Simulation summary

ZrTiAs2TeSe (space group Imm2) by PET-OMAD-S (machine-learned potential) => enthalpy of mixing ΔH_mix from the Imm2 end members ZrTiAs₂Te₂ and ZrTiAs₂Se₂ 30.05 meV per atom